First-principles data

CoCu3NiPt (space group P3m1), 1 + 1 superlattice / WC (remark: doubtful: it includes the strain energy of another functional's geometry) / formation energy per atom: 0.03 eV/atom